Computed values

r2SCAN+rVV10 gives AgMg(110) on Sr-ended SrHfO3(101) (orthorhombic perovskite structure) a spacing of 2.79 Å.
r2SCAN+rVV10 gives rock salt-type LiF(001) with a TiN(001) overlayer a spacing of 2.22 Å.